Calculated properties

With r2SCAN, we obtain for oxygen at the chlorine position (O_{Cl}) in Ba2NCl (#166) (14.3% O doping) a lattice constant a of 4.123 Å, a lattice constant c of 22.16 Å, a mean distance from the doped site to its 6 nearest neighbours of 3.038 Å and a change in volume per atom of -1.191 %.

With r2SCAN, we obtain for intermetallic SrMgPdAg (#160) a volume of 24.6 Å³/atom.